Calculated properties

r2SCAN+rVV10 gives Tl3Br5Cl (No. 12) a shortest Tl–Br bond length of 2.59 angstrom and a shortest Tl–Cl bond length of 2.74 angstrom.